DFT results

Crystal & Space group & System & Functional & Result \\
\hline
Rb2NaFeF6 & Fm-3m & Ba substituting for Rb, 1 in 8 & PBE & net spin moment of the cell 19 μB; largest spin moment on one atom 4.051 μB \\
Br1 F1 Na2 (110) surface & P4/mmm, tetragonal & t_film = 11.2 Å & HSE06@PBE & electron affinity 1.83 eV \\